First-principles data

Task: estimate the PBE0-D3(BJ)//ωB97X-D3(BJ) result for dissociative electron attachment to gas-phase ClO producing O⁻ and Cl (remark: not checked against measurements).
Answer: thermochemical threshold energy at 0 K 1.45 eV

Q: What does B2GP-PLYP-D3(BJ)//ωB97X-D3(BJ) give for the gas-phase dissociative electron attachment e⁻ + CMe4 → tBu + CH3⁻ (parent molecule: neopentane) (remark: not checked against measurements)?
A: The thermochemical threshold energy at 0 K is 3.60 eV.

Q: What does ωB97M-V//ωB97X-D3(BJ) give for the gas-phase dissociative ionization e⁻ + FeCl2(CO)4 → FeCl(CO)4 + Cl⁺ + 2 e⁻ (remark: not checked against measurements; far from the other functionals; the double hybrid and the other functionals disagree)?
A: The thermochemical threshold energy at 0 K is 15.75 eV.

Task: estimate the r²SCAN-D4//ωB97X-D3(BJ) result for the F⁻ + CF2OH⁺ ion-pair channel of gas-phase CF3OH under electron impact (parent molecule: trifluoromethanol) (remark: not checked against measurements).
Answer: thermochemical threshold energy at 0 K 9.89 eV

Task: estimate the PBE0-D3(BJ)//ωB97X-D3(BJ) result for the gas-phase dissociative ionization e⁻ + MeN=CH2 → CH2NCH2⁺ + H + 2 e⁻ (parent molecule: N-methylmethanimine).
Answer: thermochemical threshold energy at 0 K 10.44 eV

Q: What does CCSD(T)//ωB97X-D3(BJ) give for the dissociation of an isolated GeHBr2 molecule into GeBr2 and H⁻ upon capture of a free electron (remark: not checked against measurements)?
A: The thermochemical threshold energy at 0 K is 0.64 eV.

Q: What does r²SCAN-D4//ωB97X-D3(BJ) give for the gas-phase dissociative electron attachment e⁻ + Se(OH)(OEt) → Se(OEt)⁻ + OH (remark: not checked against measurements)?
A: The thermochemical threshold energy at 0 K is 1.02 eV.

Q: What does B2GP-PLYP-D3(BJ)//ωB97X-D3(BJ) give for the gas-phase electron–SiH2ClI collision process yielding the SiHClI⁺ fragment ion, a neutral H atom and 2 free electrons (remark: not checked against measurements)?
A: The thermochemical threshold energy at 0 K is 11.20 eV.

Q: What does B2GP-PLYP-D3(BJ)//ωB97X-D3(BJ) give for the gas-phase dissociative ionization e⁻ + CBrI → CBr + I⁺ + 2 e⁻ (remark: this method's mean absolute error is over its lab check's limit)?
A: The thermochemical threshold energy at 0 K is 12.26 eV.

Task: estimate the r²SCAN-D4//ωB97X-D3(BJ) result for the gas-phase ion-pair formation e⁻ + SnHF2 → SnHF⁺ + F⁻ + e⁻ (remark: not checked against measurements).
Answer: thermochemical threshold energy at 0 K 9.64 eV

Task: estimate the CCSD(T)//ωB97X-D3(BJ) result for the gas-phase dissociative ionization e⁻ + As(NH2)2 → As(NH2)⁺ + NH2 + 2 e⁻ (remark: not checked against measurements).
Answer: thermochemical threshold energy at 0 K 10.29 eV

Task: estimate the B2GP-PLYP-D3(BJ)//ωB97X-D3(BJ) result for electron-impact ion-pair formation from gas-phase AlCl2(OCH2CF3) giving rearranged AlCl(OCH2CF3)⁺ and Cl⁻ (remark: not checked against measurements).
Answer: thermochemical threshold energy at 0 K 8.12 eV

Task: estimate the PBE0-D3(BJ)//ωB97X-D3(BJ) result for the gas-phase ion-pair formation e⁻ + InMe3(py) → InMe3⁻ + pyridine⁺ + e⁻ (py: pyridine) (remark: not checked against measurements).
Answer: thermochemical threshold energy at 0 K 9.41 eV

Task: estimate the r²SCAN-D4//ωB97X-D3(BJ) result for the gas-phase electron–InF2(NH2) collision process yielding the InF(NH2)⁺ fragment ion, a neutral F atom and 2 free electrons (remark: not checked against measurements).
Answer: thermochemical threshold energy at 0 K 12.37 eV

Q: What does ωB97M-V//ωB97X-D3(BJ) give for the gas-phase DEA pathway of SiF(OSiH3) with SiF⁻ as the ionic fragment and SiH3O as the neutral fragment (remark: not checked against measurements)?
A: The thermochemical threshold energy at 0 K is 4.97 eV.

Task: estimate the PBE0-D3(BJ)//ωB97X-D3(BJ) result for the dissociative ionization channel e⁻ + Pt(OAc) → OAc⁺ + Pt + 2e⁻ (gas phase, rearranged cation) (remark: not checked against measurements; a ground state's spin is unsure).
Answer: thermochemical threshold energy at 0 K 10.71 eV

Task: estimate the ωB97M-V//ωB97X-D3(BJ) result for the gas-phase dissociative electron attachment e⁻ + V(OMe)2 → V(OMe)⁻ + OCH3 (remark: not checked against measurements).
Answer: thermochemical threshold energy at 0 K 3.98 eV

Q: What does PBE0-D3(BJ)//ωB97X-D3(BJ) give for the gas-phase DEA pathway of Ru(CO)4 with Ru(CO)3⁻ as the ionic fragment and CO as the neutral fragment (remark: not checked against measurements)?
A: The thermochemical threshold energy at 0 K is 0.01 eV.

Q: What does B2GP-PLYP-D3(BJ)//ωB97X-D3(BJ) give for the gas-phase dissociative ionization e⁻ + TaOF → TaF + O⁺ + 2 e⁻ (remark: not checked against measurements; spin-contaminated)?
A: The thermochemical threshold energy at 0 K is 21.66 eV.

Q: What does r²SCAN-D4//ωB97X-D3(BJ) give for the gas-phase dissociative electron attachment e⁻ + Htfac → CH3C(O)CHCCF3⁻ + OH (parent molecule: trifluoroacetylacetone (enol)) (remark: not checked against measurements)?
A: The thermochemical threshold energy at 0 K is 2.58 eV.

Q: What does CCSD(T)//ωB97X-D3(BJ) give for the gas-phase dissociative electron attachment e⁻ + BMe(OH)2 → B(OH)2⁻ + CH3 (remark: not checked against measurements)?
A: The thermochemical threshold energy at 0 K is 3.91 eV.

Task: estimate the B2GP-PLYP-D3(BJ)//ωB97X-D3(BJ) result for the gas-phase dissociative ionization e⁻ + GaCl2(NHtBu) → GaCl2 + NHtBu⁺ (rearranged) + 2 e⁻ (remark: not checked against measurements).
Answer: thermochemical threshold energy at 0 K 8.46 eV

Q: What does r²SCAN-D4//ωB97X-D3(BJ) give for the gas-phase dissociative electron attachment e⁻ + Mo(O)HCl → MoOCl + H⁻ (remark: not checked against measurements)?
A: The thermochemical threshold energy at 0 K is 2.20 eV.

Q: What does CCSD(T)//ωB97X-D3(BJ) give for the CHClI⁻ + H dissociation channel of electron attachment to an isolated CH2ClI molecule (remark: not checked against measurements)?
A: The thermochemical threshold energy at 0 K is 2.38 eV.